Simulation summary

1. Ca2MgSe3 (P-3m1), at the lattice parameters of Ca2MgS3: PBE0-1/3 calculated band gap 3.98 eV
2. W2Mo2Te7Se (Pm): r²SCAN+rVV10 calculated band gap 0.84 eV
3. LaAl2Si2 (P-3m1), +3% biaxial strain in the (0001) plane: GGA-PBEsol calculated band gap 0.00 eV
4. SrZn2As2 (P-3m1): SOGGA11-X calculated band gap 2.70 eV
5. LuScIn2N4 (P2/m): DSH calculated band gap 2.83 eV
6. SrCd2O3 (Immm): DD-RSH-CAM calculated band gap 2.21 eV
7. Ta2CrMn (P4/mmm): HSE06 hybrid DFT calculated band gap 0.00 eV
8. SrH2PbO2BrCl (Cm): HSE06 hybrid DFT calculated band gap 4.46 eV